According to PBE0, TaTlBa2O6 (space group Fm-3m) has a calculated direct band gap of 5.039 eV.